HSE06 gives Co2BO3F (space group R-3c) (remark: not the ground state) a bulk modulus K of 87 GPa.
r2SCAN predicts that VCu3 (space group P63/mmc) (on the lattice of VPd3) has a bulk modulus K of 61 GPa.
MACE-MPA-0 (machine-learned potential) gives SnBi2PbO6 (space group R3) a bulk modulus K of 63 GPa.
r2SCAN gives Ni2CoAl3 (space group P4/mmm) (on the lattice of Pt2CoAl3) a bulk modulus K of 93 GPa.
HSE06 predicts that Cu9Hg2Ge (space group P4/mmm) has a bulk modulus K of 115 GPa.
PET-OMAD-S (machine-learned potential) predicts that Sc4Sb2PTe (space group P4/mmm) has a bulk modulus K of 78 GPa.
SevenNet-l3i5 (machine-learned potential) gives Ti2TeSe (space group P-6m2) a bulk modulus K of 96 GPa.
PET-OMat-S (machine-learned potential) predicts that MnCo5Ga6 (space group Cmmm) has a bulk modulus K of 139 GPa.
SevenNet-l3i5 (machine-learned potential) gives Zr2TiCo3Cu6 (space group Cmcm) a bulk modulus K of 155 GPa.
PBEsol predicts that Rb2GeH5F (space group I4mm) (on the lattice of Rb2SiH5F) has a bulk modulus K of 20 GPa.
HSE06 predicts that Ti4Si2SnPb (space group P2/m) has a bulk modulus K of 103 GPa.
PET-OMat-S (machine-learned potential) predicts that NbPt (space group Pnma) has a bulk modulus K of 212 GPa.